DFT results

| Crystal | Symmetry | Theory | Remark | Result |
|---|---|---|---|---|
| InCuO | No. 67 | DFT (PBE) | doubtful: it relaxed to a cell whose proportions differ from the given one's by over 8% | average volume per atom 18.7 Å³/atom |
| ordered Ga0.5Al0.5N | No. 8 | PBE0@PBE | - | calculated smallest valence-to-conduction band gap at the same k-point 4.567 eV |